Within PBEsol, the (010) surface of CoCuGeSi (Pmc21) (17.2 Å film) is found to have a surface energy of 1.72 J/m2.
Within LDA, the (111) surface of L12 FeNi3 (Pm-3m) (8.2 Å film) is found to have a magnetic moment of 1.17 μB/atom.
Within PBE, TaTiC (Imma) is found to have a density of states within about 0.4 eV of the Fermi level of 0.625 states/eV per atom.
Within LDA, a neutral Zr vacancy (site 2 of 2) in Zr2GeSiO8 (Cmm2) (24-atom cell) (remark: doubtful: the moment doesn't fit the electron count, so bands are partly filled on this k-mesh) is found to have a net spin moment of the cell of 3.778 μB and a largest spin moment on one atom of 0.442 μB.
A neutral Cu vacancy (16-fold site) in LuCu5 (F-43m) (24-atom cell, Lu-rich) was studied in r2SCAN, where its formation energy equals 0.96 eV.
Within r2SCAN, the (001) surface of wolframite-type ScNbO4 (P2/c) (5.1 Å film) is found to have a mean distance to the nearest neighbour of 1.895 Å, a distance between the film's outermost nuclei of 4.191 Å and a shortest distance between two atoms of 1.808 Å.
Within PBE, the (100) surface of W3Ge2Si4 (C2/m) (11.8 Å film) (remark: doubtful: it includes the strain energy of another functional's geometry) is found to have a surface energy of 2.24 J/m2.
Within SCAN, As substituting for S (next to 1 Cd and 3 Mg) in MgCdS2 (R3m) (1 in 14) is found to have a calculated widest gap near the Fermi level of 1.484 eV and a calculated gap between filled and empty levels of 0.509 eV.
Within PBE, the (100) surface of C54 TiSi2 (Fddd) (3.6 Å film) is found to have a surface energy of 1.90 J/m2.
LiNaCs2H4O4 (Cm) was studied in PBEsol, where its calculated band gap equals 2.82 eV.
TiSiC2 (P3m1) was studied in PBE, where its calculated band gap equals 1.09 eV.
A Se dopant on an As site (SeAs) (site 3 of 3) in Al6PAs3Sb2 (P1) (1 in 9) was studied in PBE, where its lattice constant a equals 4.139 Å, its lattice constant b equals 8.328 Å, its lattice constant c equals 9.218 Å, its mean distance from the doped site to its 4 nearest neighbours equals 2.606 Å and its change in volume per atom equals 0.175 %.
A neutral Te interstitial in BiSb3Se2Te4 (Cm) (30-atom cell) was studied in PBE+D3(BJ), where its largest shift of a host atom equals 1.589 Å.
The (111) surface of L12 Pd3Fe (4.5 Å film) was studied in PBE, where its magnetic moment equals 1.05 μB/atom.
The (010) surface of Ga3AsN2 (Cmc21) (8.9 Å film) was studied in r2SCAN, where its electron affinity equals 3.87 eV.
The (11-20) surface of ZnMnTe2 (R3m) (8.7 Å film) was studied in PBEsol (remark: not the ground state), where its ionization potential equals 4.71 eV.